{"compound": "tetragonal Sb5ScY4", "space_group": "I4/m", "system": "(100) surface, thickness t = 9.6 Å", "method": "DFT-HSE06", "ionization potential (IP) [eV]": 4.30}